Calculated properties

Q: What does optB88-vdW//r2SCAN+rVV10 give for the reaction [C4H10O2Si]H* + RuO4 → [C4H10O2Si]ORuO2(OH)* at a full inhibitor layer of butyltrihydroxysilane (bound by Si(nBu)(OH)3 + H* → SiC4H11O2* + H2O; 2.8 per nm²) on a-SiO2 (4.1 OH/nm²) (1.45 nm² cell) (remark: not checked against measurements; one patch of a glass that a learned potential made; the slab has a lower form)?
A: The transition-state energy (relative to the separated reactants) is 0.64 eV, the activation barrier (from the adsorbed state) is 1.15 eV and the reaction energy (from the separated reactants to the adsorbed products) is -0.73 eV.